Calculated properties

At the PET-OMAD-S (machine-learned potential) level, In4Te3N (Pm-3m, cubic) shows a bulk modulus K of 52 GPa.
At the PBEsol level, Ti2NbMg (P4/mmm, tetragonal) shows a bulk modulus K of 84 GPa.
According to HSE06, Ta2Cu (Fmmm) has a bulk modulus K of 178 GPa.
At the PET-OMAD-S (machine-learned potential) level, ordered Ga0.5Al0.5BN2 (R3m, rhombohedral) shows a bulk modulus K of 249 GPa.
According to PET-MAD-S 1.6+D3(BJ) (machine-learned potential), Ga3Al4Sb7 (I-4m2, tetragonal) has a bulk modulus K of 52 GPa.
According to PBEsol, Ta2WVP4 (P-6m2) has a bulk modulus K of 217 GPa.
At the PBEsol level, W4VC5 (P-6m2, hexagonal) shows a bulk modulus K of 383 GPa.
At the PBEsol level, TiRuFeGe (F-43m, cubic) shows a bulk modulus K of 240 GPa.
According to PBEsol, SrAg3Ga2 (P6/mmm) has a bulk modulus K of 71 GPa.
According to PET-OMat-S (machine-learned potential), Co2HfGe2 (I4/mmm, tetragonal) has a bulk modulus K of 165 GPa.
At the rigid-ion Morse (force field) level, ZnZrO3 (R3c) shows a bulk modulus K of 180 GPa.
At the r²SCAN level, Ru2CoAl3 (P4/mmm) shows a bulk modulus K of 211 GPa.